| crystal | system | functional | remark | result |
|---|---|---|---|---|
| otherwise clean InN(10-10) surface | reaction Ga(CH3)2* → GaCH3* + CH3* (decomposition of an adsorbed fragment; the group's CH3 moves to a surface In atom that is three or more bonds from its site, and its Ga atom bonds to a surface N atom that is two bonds from its site) at two bonded surface atoms (In-H and N-Ga(CH3)2), 1.61 nm² surface cell | transition-state theory on RPBE//r2SCAN+rVV10 | r2SCAN+rVV10 missed its lab check on barriers | log10 of the rate constant of crossing the barrier in s⁻¹ (400 °C) 8.8; log10 of the rate constant of crossing the barrier in s⁻¹ (550 °C) 9.5; log10 of the rate constant of crossing the barrier in s⁻¹ (700 °C) 9.9 |
| Ta(110) with 7.3×10¹⁴ cm⁻² F adsorbed on the terrace | etch step *TaOF + *F → TaOF2(g) (the Ta is an adatom, and takes F from the terrace), 1.23 nm² surface cell | transition-state theory on RPBE//r2SCAN+rVV10 | not checked against measurements; a higher saddle may lie on the way; its electronic state is in doubt; the products lie above the transition state | log10 of the rate constant of crossing the barrier in s⁻¹ (25 °C) -1.3; log10 of the rate constant of crossing the barrier in s⁻¹ (250 °C) 4.9; log10 of the rate constant of crossing the barrier in s⁻¹ (600 °C) 8.3 |
| β-Si3N4(0001) terminated with 6.0 NH2 and 6.0 NH groups per nm² | reaction N-H* + SnCl4 → N-SnCl3* + HCl (first ligand exchange), 1.50 nm² supercell | transition-state theory on r2SCAN+rVV10 | this method missed its lab check on barriers | log10 of the rate constant of crossing the barrier in s⁻¹ (from the adsorbed state, 400 °C) 2.4 |
| amorphous SiO2 surface with 4.1 OH groups per square nanometer | reaction O-H* + O-Mg(EtCp)* → (O)2Mg* + EtCpH (later ligand exchange; following O-H* + Mg(EtCp)2 → O-Mg(EtCp)* + EtCpH; the grafted Mg is bonded to one O and one OH of the surface), 1.45 nm² supercell | transition-state theory on HSE06-D3(BJ)//r2SCAN+rVV10 with a ωB97M-V cluster correction | r2SCAN+rVV10 missed its lab check on barriers; one patch of a glass that a learned potential made; the products lie above the transition state; this method's largest rise lies between other states | log10 of the rate constant of crossing the barrier in s⁻¹ (from the start of the path, 100 °C) 3.9; log10 of the rate constant of crossing the barrier in s⁻¹ (from the start of the path, 200 °C) 5.7; log10 of the rate constant of crossing the barrier in s⁻¹ (from the start of the path, 300 °C) 7.0; log10 of the rate constant of crossing the barrier in s⁻¹ (from the start of the path, 400 °C) 7.8 |
| hydroxylated α-Al2O3(0001) surface bearing 5.1 terminal OH and 5.1 bridging OH per nm² | reaction O-H* + ZrCl4 → O-ZrCl3* + HCl (first ligand exchange), 1.37 nm² supercell | transition-state theory on r2SCAN+rVV10 | this method missed its lab check on barriers; other bonds change too; the products lie above the transition state | log10 of the rate constant of crossing the barrier in s⁻¹ (from the adsorbed state, 100 °C) -2.6; log10 of the rate constant of crossing the barrier in s⁻¹ (from the adsorbed state, 200 °C) 0.4; log10 of the rate constant of crossing the barrier in s⁻¹ (from the adsorbed state, 300 °C) 2.4; log10 of the rate constant of crossing the barrier in s⁻¹ (from the adsorbed state, 400 °C) 3.8 |
| H/Ge(001)-(2×1), H-covered everywhere but the reaction site | reaction AsH2C(CH3)3(g) → AsHC(CH3)3* + H* (dissociative adsorption; AsHC(CH3)3 goes to the Ge atom and H to the Sn atom) at the two atoms of one dimer (bare Ge and bare Sn), 2.56 nm² surface cell | transition-state theory on r2SCAN+rVV10 | this method missed its lab check on barriers | log10 of the rate constant of crossing the barrier in s⁻¹ (from the adsorbed state, 300 °C) 6.3; log10 of the rate constant of crossing the barrier in s⁻¹ (from the adsorbed state, 400 °C) 7.3; log10 of the rate constant of crossing the barrier in s⁻¹ (from the adsorbed state, 500 °C) 8.0 |
| hydrogen-passivated Si(100)-2×1 surface with one hydrogen atom on each dimer atom | etch step (*Si)2(*SiH)SiH + HCl(g) → (*Si)2SiHCl + *SiH2 (HCl breaking the Si-Si dimer bond; doped with P; P in place of a subsurface Si, two bonds from the site), 1.18 nm² surface cell | transition-state theory on HSE06-D3(BJ)//r2SCAN+rVV10 | r2SCAN+rVV10 missed its lab check on barriers; a state is metallic, and so sensitive to the k-mesh; for very heavy doping, and the dopant's effect is uncertain by about 0.1 eV; its electronic state is in doubt | log10 of the rate constant of crossing the barrier in s⁻¹ (from the adsorbed state, 25 °C) -9.4; log10 of the rate constant of crossing the barrier in s⁻¹ (from the adsorbed state, 250 °C) 0.1 |
| otherwise H-covered cubic SiC(001)-2×1 (3C polytype) | reaction GeH4(g) → GeH3* + H* (dissociative adsorption) at the two atoms of one dimer (bare Si and bare Si), 1.52 nm² surface cell | transition-state theory on HSE06-D3(BJ)//r2SCAN+rVV10 | r2SCAN+rVV10 missed its lab check on barriers | log10 of the rate constant of crossing the barrier in s⁻¹ (from the adsorbed state, 1100 °C) 12.0; log10 of the rate constant of crossing the barrier in s⁻¹ (from the adsorbed state, 1350 °C) 12.1; log10 of the rate constant of crossing the barrier in s⁻¹ (from the adsorbed state, 1600 °C) 12.1 |
| H-passivated Ge(100)-(2×1), each dimer atom bonded to one H | reaction Ge-H* + SiH2Cl2 → Ge-SiH2Cl* + HCl (ligand exchange on a hydrogen-ended surface), 1.28 nm² surface cell | transition-state theory on r2SCAN+rVV10 | not checked against measurements | log10 of the rate constant of crossing the barrier in s⁻¹ (from the adsorbed state, 300 °C) -1.3; log10 of the rate constant of crossing the barrier in s⁻¹ (from the adsorbed state, 400 °C) 0.8 |
| pristine GaP(110) surface | etch step *GaF2 + HF(g) → *GaF2-F + H (on 1 P), where F is shared with Ga (HF splitting its H-F bond; once the site has reacted with 2 HF), 1.25 nm² surface cell | transition-state theory on HSE06-D3(BJ)//r2SCAN+rVV10 | not checked against measurements; a barrierless path may exist | log10 of the rate constant of crossing the barrier in s⁻¹ (from an intermediate, 25 °C) 2.2; log10 of the rate constant of crossing the barrier in s⁻¹ (from an intermediate, 250 °C) 6.6; log10 of the rate constant of crossing the barrier in s⁻¹ (from an intermediate, 600 °C) 8.9 |
| bare m-ZrO2(-111) | reaction TiCl4 → TiCl3* + Cl* (dissociative adsorption), 1.33 nm² supercell | transition-state theory on RPBE//r2SCAN+rVV10 | r2SCAN+rVV10 missed its lab check on barriers | log10 of the rate constant of crossing the barrier in s⁻¹ (from the adsorbed state, 100 °C) 5.9; log10 of the rate constant of crossing the barrier in s⁻¹ (from the adsorbed state, 200 °C) 7.3; log10 of the rate constant of crossing the barrier in s⁻¹ (from the adsorbed state, 300 °C) 8.2; log10 of the rate constant of crossing the barrier in s⁻¹ (from the adsorbed state, 400 °C) 8.8 |
| (0001) surface of LaF3 | ligand transfer F* + AlCl2(CH3) → Cl* + AlFCl(CH3), which hands Cl to a top La atom (originally bonded to 9 F), 1.33 nm² surface cell | transition-state theory on RPBE//r2SCAN+rVV10 | r2SCAN+rVV10 missed its lab check on barriers; a higher saddle may lie on the way; a lower path may exist; other bonds change too | log10 of the rate constant of crossing the barrier in s⁻¹ (from the adsorbed state, 150 °C) 0.1; log10 of the rate constant of crossing the barrier in s⁻¹ (from the adsorbed state, 250 °C) 2.4; log10 of the rate constant of crossing the barrier in s⁻¹ (from the adsorbed state, 350 °C) 4.0 |
| Si0.5Ge0.5(100)-(2×1), with one H on each dimer atom | reaction Si-H* + SiCl4 → Si-SiCl3* + HCl (ligand exchange on a hydrogen-ended surface), 1.22 nm² cell | transition-state theory on ωB97M-V//r2SCAN+rVV10 | not checked against measurements; one random arrangement of the alloy | log10 of the rate constant of crossing the barrier in s⁻¹ (from the adsorbed state, 300 °C) -5.5; log10 of the rate constant of crossing the barrier in s⁻¹ (from the adsorbed state, 400 °C) -2.7 |
| GaAs(100)-(2 × 2) As-dimer surface, each dimer holding one H | etch step *Ga + *AsH + HCl(g) + H2O(g) → *Ga-Cl + *AsH-H + H2O(g) (HCl splitting its H-Cl bond over Ga and AsH, with H2O as the proton's relay), 1.28 nm² surface cell | transition-state theory on r2SCAN+rVV10 | not checked against measurements | log10 of the rate constant of crossing the barrier in s⁻¹ (from the adsorbed state, 25 °C) -3.1; log10 of the rate constant of crossing the barrier in s⁻¹ (from the adsorbed state, 250 °C) 2.9; log10 of the rate constant of crossing the barrier in s⁻¹ (from the adsorbed state, 600 °C) 6.1 |
| amorphous Si2N2O with 1.7 NH2, 3.4 OH and 3.4 NH per nm² | etch step (*N)(*O)2Si(NH2) + HF(g) + HF(g) → (*N)(*O)SiF(NH2) + *OH + HF(g) (HF breaking the Si-O back bond, with a second HF as the proton's relay), at the Si that starts bonded to O at 1.63, O at 1.64, N at 1.71 and N at 1.72 Å, whose 1.63 Å bond breaks, 1.18 nm² cell | transition-state theory on rev-vdW-DF2//r2SCAN+rVV10 | r2SCAN+rVV10 missed its lab check on barriers; a higher saddle may lie on the way; its edge-sharing tetrahedra may be unusually reactive; one patch of a glass that a learned potential made; one site of one small amorphous model; the products lie above the transition state; the surface is metastable, as it has a lower form | log10 of the rate constant of crossing the barrier in s⁻¹ (from the adsorbed state, 25 °C) -9.1; log10 of the rate constant of crossing the barrier in s⁻¹ (from the adsorbed state, 250 °C) 0.2; log10 of the rate constant of crossing the barrier in s⁻¹ (from the adsorbed state, 600 °C) 5.1 |
| clean GaN(11-20) slab | reaction B(C2H5)3(g) → B(C2H5)2* + C2H5* (dissociative adsorption; B(C2H5)2 goes to the N atom and C2H5 to the Ga atom) at two bonded surface atoms (bare Ga and bare N), 1.14 nm² supercell | transition-state theory on rev-vdW-DF2//r2SCAN+rVV10 | r2SCAN+rVV10 missed its lab check on barriers | log10 of the rate constant of crossing the barrier in s⁻¹ (from the adsorbed state, 700 °C) 10.8; log10 of the rate constant of crossing the barrier in s⁻¹ (from the adsorbed state, 900 °C) 11.2; log10 of the rate constant of crossing the barrier in s⁻¹ (from the adsorbed state, 1100 °C) 11.5 |
| θ-TaN(0001) terminated by a full layer of NH at the sites of the next N layer | reaction N-Ta(NMe2)4* + N → N-Ta(NMe2)3(NMeCH2)* + NH (hydrogen abstraction by a radical; following N-H* + Ta(NMe2)5 → N-Ta(NMe2)4* + HNMe2; the grafted Ta is bonded to one N of the surface), 0.89 nm² surface cell | transition-state theory on rev-vdW-DF2//r2SCAN+rVV10 | not checked against measurements; its electronic state is in doubt | log10 of the rate constant of crossing the barrier in s⁻¹ (from the adsorbed state, 300 °C) 8.8; log10 of the rate constant of crossing the barrier in s⁻¹ (from the adsorbed state, 400 °C) 9.4 |
| clean InP(110) slab | reaction Te(C2H5)2(g) → TeC2H5* + C2H5* (dissociative adsorption; TeC2H5 goes to the In atom and C2H5 to the P atom) at two bonded surface atoms (bare In and bare P), 1.47 nm² supercell | transition-state theory on RPBE//r2SCAN+rVV10 | r2SCAN+rVV10 missed its lab check on barriers | log10 of the rate constant of crossing the barrier in s⁻¹ (from the adsorbed state, 400 °C) 1.8; log10 of the rate constant of crossing the barrier in s⁻¹ (from the adsorbed state, 550 °C) 4.1; log10 of the rate constant of crossing the barrier in s⁻¹ (from the adsorbed state, 700 °C) 5.7 |
| otherwise clean AlN(11-20) | reaction H2O(g) + H* → OH* + H2(g) (exchange with a surface group; the molecule's H atom bonds to the surface group's H atom, and the rest of the molecule stays on the surface) at a surface Al atom, 1.07 nm² cell | transition-state theory on rev-vdW-DF2//r2SCAN+rVV10 | not checked against measurements; a lower path may exist; the saddle may be that of another motion | log10 of the rate constant of crossing the barrier in s⁻¹ (from the adsorbed state, 1100 °C) 11.3; log10 of the rate constant of crossing the barrier in s⁻¹ (from the adsorbed state, 1350 °C) 12.1; log10 of the rate constant of crossing the barrier in s⁻¹ (from the adsorbed state, 1600 °C) 12.6 |
| RuAl(110) with 4.0 Cl per nm² on its terrace | etch step *RuCl2 + *Cl → RuCl3(g) (the Ru is an adatom, and takes Cl from the terrace), 1.00 nm² cell | transition-state theory on r2SCAN+rVV10 | not checked against measurements; its electronic state is in doubt; r2SCAN+rVV10's magnetism here may be an artefact; the products lie above the transition state | log10 of the rate constant of crossing the barrier in s⁻¹ (25 °C) -3.4; log10 of the rate constant of crossing the barrier in s⁻¹ (250 °C) 3.5; log10 of the rate constant of crossing the barrier in s⁻¹ (600 °C) 7.2 |
| clean (001) facet of β-Mo2N | etch step *NH2 + *NH → *N + NH3(g) (NH3 forming from NH2 and a neighbouring NH; once the site has reacted with 3 HCl), 1.44 nm² surface cell | transition-state theory on rev-vdW-DF2//r2SCAN+rVV10 | not checked against measurements; its electronic state is in doubt; r2SCAN+rVV10's magnetism here may be an artefact; the initial surface may have a lower form; the surface is metastable, as it has a lower form | log10 of the rate constant of crossing the barrier in s⁻¹ (25 °C) -14.3; log10 of the rate constant of crossing the barrier in s⁻¹ (250 °C) -2.3; log10 of the rate constant of crossing the barrier in s⁻¹ (600 °C) 4.1 |
| pristine IrO2(110) surface | etch step CCl4(g) → CCl3 (on 1 Ir) + Cl (on 1 Ir), where the CCl3 is held only through its Cl, with no bond from its C to the surface (CCl4 breaking its C-Cl bond), 1.20 nm² surface cell | transition-state theory on rev-vdW-DF2//r2SCAN+rVV10 | not checked against measurements | log10 of the rate constant of crossing the barrier in s⁻¹ (from the adsorbed state, 25 °C) 10.4; log10 of the rate constant of crossing the barrier in s⁻¹ (from the adsorbed state, 250 °C) 11.6; log10 of the rate constant of crossing the barrier in s⁻¹ (from the adsorbed state, 600 °C) 12.3 |
| unpassivated Rh(111) surface | reaction Cl* + AlMe2* → AlMe2Cl (ligand's removal by a reducing agent's fragment; following AlMe2Cl → AlMe2* + Cl*; the grafted Al is bonded to three Rh of the surface), 0.99 nm² surface cell | transition-state theory on r2SCAN+rVV10 | not checked against measurements; r2SCAN+rVV10's magnetism here may be an artefact; the products lie above the transition state | log10 of the rate constant of crossing the barrier in s⁻¹ (100 °C) 9.1; log10 of the rate constant of crossing the barrier in s⁻¹ (200 °C) 9.8; log10 of the rate constant of crossing the barrier in s⁻¹ (300 °C) 10.3; log10 of the rate constant of crossing the barrier in s⁻¹ (400 °C) 10.6 |
| otherwise clean InSb(110) surface | reaction C2H5* → H* + C2H4(g) (β-hydride elimination; the group's β H atom goes to a surface Sb atom that is three or more bonds from its site) at two bonded surface atoms (In-C2H5 and bare Sb), 1.80 nm² surface cell | transition-state theory on rev-vdW-DF2//r2SCAN+rVV10 | not checked against measurements; the products lie above the transition state | log10 of the rate constant of crossing the barrier in s⁻¹ (from the start of the path, 300 °C) 0.7; log10 of the rate constant of crossing the barrier in s⁻¹ (from the start of the path, 400 °C) 2.5; log10 of the rate constant of crossing the barrier in s⁻¹ (from the start of the path, 500 °C) 3.8 |